Task: estimate the harmonic transition-state theory on rev-vdW-DF2 result for SiI3* → SiI2* + I* on Co/Si-terminated CoSi2(110) (remark: this method missed its lab check on barriers; no saddle, as the path falls straight to the products).
Answer: log10(kf/s⁻¹) at 200 °C 11.5, log10(kf/s⁻¹) at 300 °C 11.6 and log10(kf/s⁻¹) at 400 °C 11.7

Task: estimate the harmonic transition-state theory on rev-vdW-DF2 result for the reaction Ir(EtCp)* + O* → Ir(cyclo[C(CH2CH2)CHCHCHCH])* + OH* on Ir(100) (remark: this method missed its lab check on barriers).
Answer: log10 of the forward rate coefficient in s⁻¹ per surface site at 200 °C, for unit coverages of the reactants 1.5, log10 of the forward rate coefficient in s⁻¹ per surface site at 300 °C, for unit coverages of the reactants 3.3 and log10 of the forward rate coefficient in s⁻¹ per surface site at 400 °C, for unit coverages of the reactants 4.5

Q: What does harmonic transition-state theory on r2SCAN+rVV10//rev-vdW-DF2 give for the reaction Mo(cyclo[C(CH2)CHCHCHCHCH])(PhMe)* → Mo(PhMe)* + cyclo[C(CH2)CHCHCHCHCH]* on Mo(110) precovered with 9.1 O per nm² (1.75 nm² cell) (remark: the same calculation in rev-vdW-DF2 missed its lab check on clean surfaces' barriers; the saddle has no imaginary mode on a rigid slab; the saddle is mainly another motion than the bond's breaking)?
A: The log10(kf/s⁻¹) at 200 °C is 8.2, the log10(kf/s⁻¹) at 300 °C is 9.0, the log10(kf/s⁻¹) at 400 °C is 9.5 and the base-10 logarithm of the per-site reverse rate constant in s⁻¹ at 300 °C and unit coverages is 2.4.

Task: estimate the harmonic transition-state theory on RPBE//rev-vdW-DF2 result for ZrHBr3* → ZrBr3* + H* over the clean Al-terminated D023-ZrAl3(110) surface.
Answer: log10(kf/s⁻¹) at 200 °C 7.6, log10(kf/s⁻¹) at 300 °C 8.6, log10(kf/s⁻¹) at 400 °C 9.4 and base-10 logarithm of the per-site reverse rate constant in s⁻¹ at 300 °C and unit coverages 12.2

Q: What does harmonic transition-state theory on r2SCAN+rVV10//rev-vdW-DF2 give for the reaction TiCpCl3* + SiI3* → TiCpCl2* + SiClI3* on Si/Ti-terminated Ti5Si3(0001) (remark: the same calculation in rev-vdW-DF2 missed its lab check on barriers; run without spin, with rev-vdW-DF2's change with spin added; the program warned about an electronic state; the path may rise further; a much lower path may exist; only an estimate, as no saddle converged; further bonds break past the saddle)?
A: The log10 of the forward rate coefficient in s⁻¹ per surface site at 200 °C, for unit coverages of the reactants is -9.6, the log10 of the forward rate coefficient in s⁻¹ per surface site at 300 °C, for unit coverages of the reactants is -5.7 and the log10 of the forward rate coefficient in s⁻¹ per surface site at 400 °C, for unit coverages of the reactants is -3.0.

Q: What does harmonic transition-state theory on r2SCAN+rVV10//rev-vdW-DF2 give for the reaction Si2Cl6* → 2 SiCl3* on Co/Si-terminated CoSi(100) precovered with 20.5 Co per nm² (1.17 nm² cell) (remark: the same calculation in rev-vdW-DF2 missed its lab check on clean surfaces' barriers; the energy of spin polarization is rev-vdW-DF2's; it may split as it lands; the path may rise further; only an estimate, as no saddle converged; the slab's lower magnetic state isn't used; may be too fast, as any rise to the separated fragments isn't counted; further bonds break past the saddle)?
A: The log10(kf/s⁻¹) at 200 °C is 12.2, the log10(kf/s⁻¹) at 300 °C is 12.2 and the log10(kf/s⁻¹) at 400 °C is 12.2.

Task: estimate the harmonic transition-state theory on optB88-vdW//rev-vdW-DF2 result for loss of one H atom from adsorbed CHNH2 to the surface, forming CHNH* and H*, on Al-terminated Ni2Al3(10-11) (remark: the same calculation in rev-vdW-DF2 missed its lab check on barriers).
Answer: log10(kf/s⁻¹) at 200 °C 4.0, log10(kf/s⁻¹) at 300 °C 5.6, log10(kf/s⁻¹) at 400 °C 6.8 and base-10 logarithm of the per-site reverse rate constant in s⁻¹ at 300 °C and unit coverages -3.7

Q: What does harmonic transition-state theory on optB88-vdW//rev-vdW-DF2 give for CH2CH(CH2)O* dissociation to CH2CH(CH)O* + H* at the (111) surface of platinum (remark: the same calculation in rev-vdW-DF2 missed its lab check on barriers)?
A: The log10(kf/s⁻¹) at 200 °C is 2.0, the log10(kf/s⁻¹) at 300 °C is 3.9, the log10(kf/s⁻¹) at 400 °C is 5.3 and the base-10 logarithm of the per-site reverse rate constant in s⁻¹ at 300 °C and unit coverages is 8.4.